First-principles data

Formula & Space group & System & Method & Result \\
\hline
trigonal NbMoSi2C4 & P3m1 & P at the Si position (site 1 of 2), 1-in-8 replacement & GGA-PBEsol & average DOS within approximately ±0.4 eV of the Fermi level 0.458 states/eV per atom \\
BaLa2S4 & Cmcm & neutral F interstitial, 28-atom cell & HISS & computed max. energy gap near E_F 2.416 eV; computed HOMO-LUMO gap 0.163 eV; total spin moment per cell 1 Bohr magnetons; highest spin moment of any atom 0.302 Bohr magnetons \\